Calculations on RbKCaH₄ (I4mm) with r2SCAN + spin-orbit coupling yield a valence-band spin splitting of 15 meV and a CB spin splitting of 0.00 meV.

Calculations on AlTi₂VO₆ (P1) with r2SCAN+U yield an electron density-of-states effective mass of 14 m_0, a CB effective density of states at 300 K of 1.3e+21 per cm³, a ΔE to next CB (same spin) of 0.02 eV, a hole eff. mass of 8.6 m_0, a valence band DOS mass of 12 m_0 and an effective density of states for holes at T = 300 K of 9.9e+20 per cm³.

Calculations on ScFe₂Ge₂ (I4/mmm) with r²SCAN yield a mean Bader effective charge QB of Sc of 1.57 e, a mean Bader effective charge QB of Fe of 0.18 e and a mean Bader effective charge QB of Ge of -0.97 e.

Calculations on Sr₂BiRuO₆ (C2/m) with r²SCAN yield an enthalpy of formation of -2.03 eV atom⁻¹.